DFT results

## reaction 5 [AlH(CH3)2]2(g) + TiI4(g) → TiAl2(s) + 4 Al(CH3)3(g) + 4 Al(CH3)2I(g) + 5 H2(g)
optB88-vdW//rev-vdW-DF2 results
remark: this method missed its lab check, putting depositions too far uphill
ΔE<sub>elec</sub> of reaction: 2.73 eV
ΔG<sub>rxn</sub> (200 °C, each gas at 1 bar): -2.48 eV
ΔG<sub>rxn</sub> (300 °C, each gas at 1 bar): -3.48 eV
ΔG<sub>rxn</sub> (400 °C, each gas at 1 bar): -4.48 eV

## amorphous Al3O3N, reaction Al-O + H2O → Al-OH + H-O of one molecule with one Al-O bond, at one 1.79 Å bond picked as typical, with the attacked Al bonded to 2 O and 2 N, and the leaving O to 3 Al at angles of 89° and 131° to the bond, with the molecule beside it, before it reacts
r2SCAN+rVV10 results
remark: a learned potential made the glass; other bonds change too
distance of the departing oxygen atom from the attacked aluminum atom: 1.79 Å
Al–O_mol distance at the attacked Al: 2.76 Å
r(O_mol···H_transferred): 1.02 Å
O(leaving)–H(transferred) distance: 2.83 Å

## amorphous oxide with a metal composition of In:Ga:Zn = 1:2:1, Ga atom (bonded to 4 O; 3.62 Å from the defect) at an O vacancy (charge 0; the missing O was bonded to 1 In, 1 Ga and 1 Zn; nearest metals Ga at 1.6 Å, Zn at 1.8 Å, In at 2.0 Å, Zn at 3.4 Å and Ga at 3.5 Å)
r2SCAN meta-GGA results
remark: not checked against measurements; a learned potential made the glass; with the core hole its sign may differ
initial-state chemical shift of the Ga 1s binding energy from its mean in the defect-free film: 0.10 eV
Ga 1s binding energy shift in the initial-state approximation, relative to the same atom without the defect: 0.05 eV

## BaTiO<sub>3</sub> perovskite, (001) film at +2% biaxial strain, space group Amm2, pseudocubic axes a ≤ b, single domain at 0 K and fixed strain
DFT-LDA results
remark: the same calculation in r2SCAN+rVV10 missed its lab check; the cell is polar, so this may be a frozen ferroelectric's response
lowest principal static dielectric constant: 26.3
intermediate principal static relative permittivity: 43.6
static relative permittivity ε<sub>r</sub> (maximum principal value): 108

## lone Ni adatom on a suspended 1H-MoS<sub>2</sub> sheet, one layer thick, strained 4% in biaxial tension, with two nearest S vacancies on opposite surfaces, at the energy maximum along the penetration reaction coordinate
r2SCAN+rVV10 results
vertical distance from the sheet midplane: 0.97 Å
electrons lost by Ni according to Bader charge analysis: -0.37 e
m<sub>Hirshfeld</sub>(Ni): 0.55 μ_B
total magnetic moment: 2 μ_B
nearest-neighbour Ni–Mo distance: 2.33 Å
ΔE<sub>def</sub>(sheet): 0.87 eV

## interstitial H atom in the vicinity of the a-HfO<sub>2</sub>/a-SiO<sub>2</sub> interface, 0.8 Å from interface 1 in a-SiO<sub>2</sub>, bonded to 1 O for q = +1 and to 1 Hf for q = -1
TASK results
remark: one site in one model; a metastable level in HSE06; includes a wider rearrangement of the stack; the H stays a proton, with its electrons on the stack's own atoms; not converged with the cell's size; the same calculation in HSE06 missed its lab check
trap energy E<sub>T</sub> − E<sub>V</sub> for the 0/-1 transition, with respect to the a-HfO<sub>2</sub> valence band: 1.75 eV

## the reaction CH3CH2CH* → CH3CH2C* + H* on Rh(211)
rev-vdW-DF2 results
remark: this method missed its lab check
reaction barrier measured from the adsorbed reactant: 0.20 eV

## amorphous In-Ga-Zn oxide (In:Ga:Zn = 1:3:2), Ga atom (bonded to 5 O; to 4 O without the defect; 3.33 Å from the defect) at an O vacancy holding two H (charge 0; as two H on metals; the missing O was bonded to 1 Ga and 3 Zn; nearest metals Ga at 1.8 Å, Zn at 2.0 Å, Zn at 2.2 Å, Zn at 2.2 Å and Ga at 3.0 Å)
r2SCAN meta-GGA results
remark: such values missed their lab check; a learned potential made the glass
⁷¹Ga quadrupolar coupling constant C_Q: 5.9 MHz
quadrupolar asymmetry: 0.70

## Si<sub>2</sub>H<sub>6</sub> adsorbed on Ni-terminated δ-Ni<sub>2</sub>Si(100) (axes b < a < c)
rev-vdW-DF2 results
nearest-neighbour Si_ads–Ni_surf distance: 2.29 Å
nearest-neighbour H_ads–Ni_surf distance: 1.56 Å
length of the longest Si-H bond within the adsorbed species: 1.77 Å
d(Si–Si) in the adsorbate: 2.37 Å

## a-InGaZnO<sub>4</sub> at a low density of 5.24 g/cm³, Zn atom (bonded to 4 O; 3.53 Å from the defect) at an O vacancy holding two H (charge 0; as two H on metals; the missing O was bonded to 2 In and 2 Zn; nearest metals In at 1.9 Å, In at 2.2 Å, Zn at 2.3 Å, Zn at 2.3 Å and Ga at 3.4 Å)
HSE06 on r2SCAN geometries results
remark: such values missed their lab check; a learned potential made the glass
⁶⁷Zn NQCC (C_Q): -39.9 MHz

## pyridine adsorbed on TiN(111), with a full layer of NH in the places of the next N, coverage 1.08 per nm², intact
r2SCAN+rVV10 results
remark: an idealized termination
shortest nonbonded C···H distance between adsorbate C and surface H: 2.60 Å

## gas-phase protolysis Ir(acac)(CO)2 + HCOOH → Ir(HCOO)(CO)2 + Hacac, Hacac: acetylacetone (enol), acac: acetylacetonate
transition-state theory with Eckart tunneling on PBE0-D3(BJ)//ωB97X-D3(BJ) results
remark: the same calculation in ωB97M-V missed its lab check on rates; a lower saddle may exist
base-10 logarithm of the limiting high-pressure rate constant k<sub>∞</sub> in cm³ molecule⁻¹ s⁻¹ at 100 °C: -18.7
base-10 logarithm of the limiting high-pressure rate constant k<sub>∞</sub> in cm³ molecule⁻¹ s⁻¹ at 200 °C: -17.8
base-10 logarithm of the limiting high-pressure rate constant k<sub>∞</sub> in cm³ molecule⁻¹ s⁻¹ at 300 °C: -17.2
base-10 logarithm of the limiting high-pressure rate constant k<sub>∞</sub> in cm³ molecule⁻¹ s⁻¹ at 400 °C: -16.7

## gas-phase reaction GeMe3(NHtBu) → GeMe3 + NHtBu
a collision-limit estimate on ωB97M(2)//PBE0-D3(BJ) results
remark: not checked against measurements
maximum possible log10 k∞ at 200 °C, k∞ in s⁻¹: -18.9
maximum possible log10 k∞ at 300 °C, k∞ in s⁻¹: -12.1
maximum possible log10 k∞ at 400 °C, k∞ in s⁻¹: -7.4

## CH<sub>3</sub>O overlayer on Mo(111), 1.2 nm² of surface per periodic cell
optB88-vdW//rev-vdW-DF2 results
remark: the surface itself rearranges
E<sub>f</sub>/adsorbate (mean) at 11.6 per nm², gas references CH<sub>4</sub>, H<sub>2</sub>O and H<sub>2</sub>: 0.16 eV
E<sub>f</sub>/adsorbate (mean) at 13.3 per nm², gas references CH<sub>4</sub>, H<sub>2</sub>O and H<sub>2</sub>: 0.49 eV

## gas-phase dissociation GaMe(OtBu) → Ga(OtBu) + CH3
PBE0-D3(BJ)//ωB97X-D3(BJ) results
remark: not checked against measurements
bond dissociation energy at 0 K: 0.95 eV

## one excess Na atom in amorphous carbon hydrogenated to 36 at.% H, energetically preferred site of each cell, arithmetic mean over cells
PBEsol on r2SCAN geometries results
remark: not checked against measurements; the glass is a bond-switching model; charge or spin leaves the guest in some cells
trap level E<sub>t</sub> − E<sub>v</sub> (0/+1): 1.51 eV